At the DD-PBE0 level, an interstitial H2 molecule in amorphous InGaZnO4 of low density (4.75 g/cm³) (mean over sites beside voids) (remark: a learned potential made the glass; not checked against measurements) shows a lowest single-hop barrier (charge 0, from H2 to one H on metal and a hydroxyl) of 0.40 eV.